Calculated properties

formula & system & functional & remark & result \\
\hline
pristine Ru(0001) & reaction [S]* + HfCp(NMe2)3 → NMe2* + [S]Hf(C5H5)(NMe2)2* (HfCp(NMe2)3 = (cyclopentadienyl)tris(dimethylamido)hafnium) at a full inhibitor layer of benzenethiol (bound by PhSH → C6H5* + S* + ½ H2; 1.9 per nm²), supercell area of 1.57 nm² & optB88-vdW//r2SCAN+rVV10 & not checked against measurements & reaction energy (from the separated reactants to the adsorbed products) -0.47 eV; reaction energy (from the separated reactants to the separated products) 3.65 eV \\
reaction MoO(CH$_{3}$)Cl$_{2}$* + H* → MoOCl$_{2}$* + CH$_{4}$* on the Mo(110) surface & - & optB88-vdW//rev-vdW-DF2 & this method puts whole depositions too far uphill; a bond is so stretched that an adsorbate may be little more than its pieces & reaction energy (each species adsorbed separately) 0.29 eV \\